HISS run on an O vacancy with added 2 F near the interface of monoclinic HfO2(001) on amorphous SiO2, 0.7 Å into the monoclinic HfO2 from interface 1 (remark: one site in one model; includes a wider rearrangement of the stack; not checked against measurements) finished: Eb relative to 2 free F atoms (positive if bound), at fixed charge q = +2 = 6.16 eV, binding energy (positive if bound) relative to 2 free F atoms (Fermi level at the VBM of monoclinic HfO2) = 6.16 eV